crystal  case  functional  remark  result
reaction SiH<sub>2</sub>N(CH<sub>3</sub>)<sub>2</sub>* → N(CH<sub>3</sub>)<sub>2</sub>* + SiH<sub>2</sub>* on Si-terminated IrSi(011) (axes b < a < c)  -  harmonic transition-state theory on optB88-vdW//rev-vdW-DF2  the same calculation in rev-vdW-DF2 missed its lab check on barriers  log10 of the forward rate constant in s⁻¹ (200 °C) 8.1; log10 of the forward rate constant in s⁻¹ (300 °C) 9.1; log10 of the forward rate constant in s⁻¹ (400 °C) 9.7; log10 of the backward rate constant in s⁻¹ (300 °C, per site at unit coverages) 10.1
amorphous SiO<sub>2</sub> film surface with an areal OH density of 4.1/nm²  reaction O-H* + Ru(tmm)(CO)3 → O-Ru(CO)3(tmm·H)* (Ru(tmm)(CO)3 = tricarbonyl(trimethylenemethane)ruthenium) at a full inhibitor layer of 2,2,6,6-tetramethyl-3,5-heptanedione (enol) (bound by Hthd + OH* → C11H19O2* + H2O; 1.4 per nm²), 1.45 nm² of surface per supercell  r²SCAN+rVV10  an unconfirmed saddle; one patch of a glass that a learned potential made; the reference layer relaxed to a lower form; the slab has a lower form  Bader charge of the reacting O atom at the transition state -1.51 e; Bader charge of the reacting H atom at the transition state 0.20 e; Bader charge of the reacting Ru atom at the transition state 0.97 e; Bader charge of the reacting C atom at the transition state -0.17 e